| Crystal | Space group | Case | Functional | Result |
|---|---|---|---|---|
| Ti$_{2}$CoPd | P4/mmm | Nb dopant on a Ti site, 1/16 substitution | SevenNet-l3i5 (machine-learned potential) | ΔE$_{sub}$ 0.61 eV |
| BaPb3Cu4Te8 | I4mm | - | r2SCAN meta-GGA | mean atomic volume 29.9 Å³/atom |